{"formula": "PdAg5Au2", "sg": "Cm", "xc": "r2SCAN", "ε′(633 nm)": -11, "optical dielectric constant (imaginary part, 633 nm)": 8.7}
{"formula": "CuInZrS3", "sg": "P21/m, #11", "xc": "r2SCAN", "energy above the convex hull [meV atom⁻¹]": 43, "cohesive energy (E_coh) [eV/atom]": 4.57, "volumetric mass density [g/cm^3]": 4.58}
{"formula": "TlNpSn2Cl8", "sg": "P-1, #2", "xc": "r2SCAN+rVV10", "electron effective mass [m_0]": 34.00}
{"formula": "TbTmO2(OH)2", "sg": "Pm, #6", "xc": "HSE06", "remark": "4f levels left out", "calculated energy band gap [eV]": 5.66}
{"formula": "Ho2(CO3)(OH)4", "sg": "P21/c, #14", "xc": "r2SCAN+rVV10", "Vzz at the C nucleus [×10²¹ V/m²]": 2.83, "C-site field-gradient asymmetry parameter": 0.21}
{"formula": "Tl2VBr2Cl4", "sg": "Immm, #71", "xc": "r2SCAN+U+rVV10", "hole effective mass along b [m_0]": 0.57, "mh* (∥ a) [m_0]": 2.1, "hole effective mass along [001] [m_0]": 34}
{"formula": "Li2UCl5", "sg": "Pmmn", "xc": "r2SCAN+U", "energy above the convex hull [meV atom⁻¹]": 54, "volumetric mass density [g/cm^3]": 3.66}
{"formula": "SrCl2·2H2O", "sg": "C2/c, #15", "xc": "r2SCAN+rVV10", "shear modulus of elasticity [GPa]": 12.9, "tensile modulus [GPa]": 34.3, "transverse contraction ratio": 0.33, "volumetric mass density [g/cm^3]": 2.75, "bulk modulus under hydrostatic loading [GPa]": 31.7, "universal anisotropy index A^U": 2.1, "observed": "density = 2.6715 g/cm³ (298 K)"}
{"formula": "Mg6RhPd", "sg": "I4/mmm, #139", "xc": "r2SCAN", "average Bader volume per Mg atom [Å3]": 13.0, "average Bader volume per Rh atom [Å3]": 39.1, "average Bader volume per Pd atom [Å3]": 32.0}
{"formula": "Sr2Zn3Ga5", "sg": "Ibam, #72", "xc": "r2SCAN", "ε″ (interband, 0.5 eV)": 51, "ε″ (interband, 0.75 eV)": 30, "ε″ (interband, 1 eV)": 19, "ε″ (interband, 1.25 eV)": 14, "ε″ (interband, 1.5 eV)": 20, "ε″ (interband, 2 eV)": 20}
{"formula": "FrLiWO4", "sg": "I-4, #82", "xc": "r2SCAN+U", "ΔEf [eV/atom]": -2.35}
{"formula": "Zr2IrGa", "sg": "P21/m, #11", "xc": "r2SCAN", "elastic stiffness constant C46 [GPa]": -4.3}